1. KH2BrCl2 (space group Imm2): r²SCAN, static, by perturbation theory static Kurtz–Perry effective NLO coefficient dKP 1.63 pm/V, static SHG d_max (parallel polarizations) 2.83 pm/V
2. TlAuTe (space group P6_3/mmc): r²SCAN+rVV10 mass per unit volume 10.03 g/cc, cohesive energy Ec 3.08 eV atom⁻¹, DOS at the Fermi level 0.027 per eV per atom